Simulation summary

[DFT (PBE)] BeTc₂B (space group Amm2): total magnetic moment per atom = 0.0 Bohr magnetons per atom
[the RPA on formation and cohesion (on PBE's orbitals)] CaNiH3 (space group Pm-3m): random-phase-approximation (RPA) formation energy = -0.39 eV per atom, cohesive energy E_coh from ACFDT-RPA = 2.89 eV per atom